Simulation summary

Ag1 Au1 F7 Ni2 (space group No. 74) | DFT-r2SCAN | net magnetic moment μ: 0.03 μ_B/atom
WMoO6 (space group Amm2) | vdW-DF-cx (remark: doubtful: the gap is so narrow that the bands may be crossed or inverted) | computed lowest direct bandgap: 0.847 eV
Al1 Ga2 In3 P6 (space group No. 157), under biaxial strain of +2% in the (0001) plane, other dimensions fixed | PBE+D4 | m<sub>h</sub>* (harmonic average over directions): 0.213 m0
monoclinic Ag<sub>2</sub>CO<sub>3</sub> | DFT-PBEsol | ΔH<sub>f</sub>: -0.77 eV per atom [measured: formation enthalpy = -506.14 kJ/mol (298 K)]
Mg5 S1 Te4 (space group No. 160) | DFT-PBE | conduction-band effective mass: 0.23 m0
bcc Fe (space group Im-3m) | DFT-PBE | N(E) within ~0.2 eV of E<sub>F</sub>: 0.928 states/eV per atom | average v<sub>F</sub>: 4.220 10⁵ m/s | degree of spin polarisation around E<sub>F</sub>: 45.40 % | maximum site-projected spin moment: 2.137 Bohr magnetons [measured: ordered moment = 2.2 μB (bcc, for Fe, 0 K, neutron diffraction)]
As2 Ta1 (space group No. 12), biaxially strained by +1.6% in the (010) plane | PW91 | computed band-gap energy: 0.00 eV
RuPt (space group P4/mmm) | DFT-PBE | lowest ω<sub>opt</sub>(Γ) (< 0 if imaginary): 153.7 cm⁻¹
γ-TiAl (space group P4/mmm), +1.2% biaxial strain in the (100) plane | MEAM (force field) (remark: without LO-TO splitting) | highest-frequency Γ mode without LO–TO splitting: 375 cm⁻¹
HfNbO4 (space group P-4m2), -3.6% uniaxial strain along [110] | DFT-PBE | average volume per atom: 10.8 Å³/atom
Li2PbWO6 (space group P4/m) | DFT-PBE (remark: doubtful: it includes the strain energy of another functional's geometry) | ΔH<sub>f</sub>: -1.65 eV per atom
rocksalt LiI | HSE06@PBE | computed lowest direct bandgap: 5.248 eV [measured: band gap = 6.1 eV (rock salt, mostly low-temperature values)]
Ca2 N3 V1 (space group No. 15) | DFT-PBEsol | min. V–1NN distance: 1.740 angstrom | longest V–X distance (X = first-shell neighbor): 1.859 angstrom
GeSi4C5 (space group R3m) | SevenNet-0 (machine-learned potential) | second-order elastic constant C<sub>44</sub>: 101.2 GPa
C1 Mo1 N1 Ta1 (space group No. 156) | r2SCAN+rVV10 | density of states at the Fermi level: 0.230 states/eV per atom | average v<sub>F</sub>: 3.652 10⁵ m/s
Ga1 In2 P3 (space group No. 156), in the unit cell of In<sub>2</sub>GaAs<sub>3</sub> | DFT-r2SCAN | bulk modulus B<sub>0</sub>: 43 GPa
Hf1 O4 Zr1 (space group No. 88), biaxially strained by +1% in the (001) plane | DFT-r2SCAN (remark: doubtful) | m<sub>h</sub>* (harmonic average over directions): 1.496 m0
Hf1 O8 Zr3 (space group No. 25), -2.4% [010] uniaxial strain, lateral dimensions fixed | DFT-PBEsol | conduction-band effective mass: 0.80 m0
La1 O6 V2 Y1 (space group No. 164), AFM, alternating (0001) planes | DFT-HSE06 | maximum site-projected spin moment: 1.511 Bohr magnetons
GeSiC2 (space group P-6m2) | rev-vdW-DF2 | ΔH<sub>f</sub>: 0.57 eV per atom
tetragonal ZrO<sub>2</sub>, -1% uniaxial deformation along [001] | HSE06@PBE | computed lowest direct bandgap: 6.120 eV [measured: ZrO2 (tetragonal, P42/nmc): smallest direct gap = 5.87 eV (film, nanostructure, 5 nm layers in Al2O3 nanolaminate, Al2O3 absorption subtracted, optical transmission and reflection)]
Nb1 Ni1 Si1 (space group No. 129) | DFT-PBE | density ρ: 6.421 g/cm³ | avg. NN distance r<sub>NN</sub>: 2.440 angstrom
B2 MnHg, biaxially strained by -3% in the (111) plane | DFT-PBE | N(E) within ~0.4 eV of E<sub>F</sub>: 0.606 states/eV per atom | maximum site-projected spin moment: 3.740 Bohr magnetons | strain energy per atom: 18.93 meV per atom | mean in-plane stress σ<sub>∥</sub> (positive = tensile): -5.712 GPa [measured: unstrained MnHg (Pm-3m): ordered moment = 3.7 μB (powder, for Mn, neutron diffraction)]
Ge2 O6 Sn1 (space group No. 5) | DFT-PBEsol | conduction-band effective mass: 0.38 m0